Computed values

Calculations on Y4BiSb3 [P63/mmc, No. 194] with r²SCAN yield a ΔH_f of -1.32 eV per atom.
Calculations on Ba2SrMgSi2O8 [P-3m1, No. 164] with r²SCAN yield a ΔH_f of -3.19 eV per atom.